With DFT (r2SCAN), we obtain for the complex formed by an O self-interstitial and a Sn dopant on a Si site in α-quartz silicon(IV) oxide in P3_221, #154 (charge -2) an O Bader charge (one atom, 1.0 Å from the defect center) of -1.51 e, an O Bader charge (one atom, 2.0 Å from the defect center) of -1.42 e, an O Bader charge (one atom, 2.2 Å from the defect center) of -1.47 e, a Si Bader charge (one atom, 2.2 Å from the defect center) of 3.21 e, an O Bader charge (one atom, 2.7 Å from the defect center) of -1.48 e and an O Bader charge (one atom, 2.8 Å from the defect center) of -1.48 e. With RPBE//r2SCAN+rVV10, we obtain for the removal of one surface atom as RuF3(g) on Ru(0001), with a quarter layer of O in hcp hollows (2×2), after adsorbing 11.9 F per nm² (1.01 nm² cell) (remark: not checked against measurements; a rebuilt layer, which a real surface needn't reach; an upper bound) an E_rem, lowest value among the sites found, any ligands sourced from the surface of 2.71 eV. With rev-vdW-DF2, we obtain for AlHCl2 on Cu(111) (remark: this method missed its lab check on binding energies) a ΔG of adsorption at 200 °C and a pressure of 10 Pa, harmonic adsorbate model of -0.20 eV, a ΔG of adsorption at 300 °C and a pressure of 10 Pa, harmonic adsorbate model of 0.04 eV and a ΔG of adsorption at 400 °C and a pressure of 10 Pa, harmonic adsorbate model of 0.29 eV. Calculations on an isolated pair of neutral Al and Zr atoms (lowest electronic state found, relative to the separate atoms) with scalar-relativistic ωB97M-V (remark: not checked against measurements) yield a two-body interaction energy at 0.2 Å separation of 9724.9 eV, a two-body interaction energy at 0.25 Å separation of 5996.2 eV, a two-body interaction energy at 0.3 Å separation of 3904.8 eV, a two-body interaction energy at 0.35 Å separation of 2680.6 eV, a two-body interaction energy at 0.4 Å separation of 1925.7 eV and a two-body interaction energy at 0.45 Å separation of 1423.1 eV. Calculations on the reaction O-H* + MoO2Cl2 → O-MoO2Cl* + HCl at a full inhibitor layer of ethanol (bound by EtOH + OH* → C2H5O* + H2O; 5.4 per nm²) on amorphous Al2O3 with 7.2 OH per 100 Å² of surface (1.11 nm² cell) with HSE06-D3(BJ)//r2SCAN+rVV10 (remark: not checked against measurements; one patch of a glass that a learned potential made; the slab has a lower form) yield a transition-state energy referenced to the reactants at infinite separation of -0.35 eV, an activation barrier relative to the adsorbed state of 0.59 eV, a reaction energy with the products still adsorbed, referenced to the separated reactants of -0.39 eV and a reaction energy from the separated reactants to the separated products of -0.71 eV. With DFT (r2SCAN), we obtain for Pd at the coincidence interface of Cu(111) with bcc Ta(110) (one solute atom per 0.78 nm², matched at 14:10 surface cells, rotated by 10.2°, Ta strained by 3.1% and -2.7%) (remark: this method missed its lab check; an idealized interface, with no sites tried inside the Ta; the conductor would break within itself first) a Rice-Wang embrittlement energy per solute atom, signed negative for embrittlers and positive for cohesion enhancers, solute ending up on the Ta fracture surface of -0.35 eV and a change in work of separation per unit area (solute on the Ta fracture surface) of -0.07 J/m². Calculations on crystalline SiGe (F-43m) containing 6.25 N_Ge impurities per hundred Ge sites (1.5×10²¹ cm⁻³) (ordered alloy, periodic array of neutral dopants, at the undoped r2SCAN lattice, a competing form, site symmetry -43m) with DFT (r2SCAN) (remark: not checked against measurements) yield a total energy relative to the favored structure with 3m site symmetry of 0.30 eV, a ⟨d_NN⟩ around N of 2.047 angstrom and a displacement of the N atom from its ideal lattice site of 0.00 angstrom. Calculations on a Zn atom (bonded to 6 O at 1.98 to 2.42 Å) in amorphous InGaZnO4 (cooled at 270 K/ps) (defect-free, quenched sample 7) with DFT (r2SCAN) (remark: such values missed their lab check; a learned potential made the glass) yield a ⁶⁷Zn quadrupole coupling constant (C_Q) of -22.2 MHz and an EFG asymmetry parameter η of 0.06. With hybrid DFT (HSE06), we obtain for Lu3SnC in Pm-3m, #221 (r2SCAN structure) a Fermi velocity averaged over the Fermi surface of 5.66 ×10⁵ m/s. Calculations on a Cu dopant on a Hf site in monoclinic hafnium(IV) oxide in P2_1/c, #14 (charge 0, spin 1/2, about C1 symmetry, nucleus: O with 1 Cu at 1.86 Å and 2 Hf at 2.13 to 2.17 Å, 2.77 Å from the atom with the most spin) with hybrid DFT (HSE06) (remark: a lower, rearranged state exists) yield a principal component of A(¹⁷O) with the smallest absolute value of -2.18 MHz, a ¹⁷O A-tensor eigenvalue of intermediate magnitude of -2.78 MHz, a principal component of A(¹⁷O) with the largest absolute value of -15.4 MHz and a core spin-polarisation contribution to A_iso(¹⁷O) of 3.66 MHz. Calculations on aqueous-phase silicon–oxygen bond cleavage by HF in hydrogen silsesquioxane modeled as the SiH(OSiH3)2–OSiH3 cluster (3 further explicit waters, etchant at 1 mol/L, associative path) with r2SCAN-D4/SMD//B3LYP-D4 (remark: this method missed its lab check; the change with temperature is unreliable) yield a per-bond log10 TST rate (rate in s⁻¹) for 1 M etchant at T = 80 °C of 3.2. Calculations on the conversion of adsorbed CCHCHCHCCH2CH2CHO and adsorbed oxygen into adsorbed CCHCHCHCCH2CH2CO and adsorbed OH on Rh(111) with r2SCAN+rVV10//rev-vdW-DF2 (remark: not checked against measurements; the slab's lower magnetic state isn't used) yield a ΔE_rxn (species adsorbed separately) of -0.44 eV.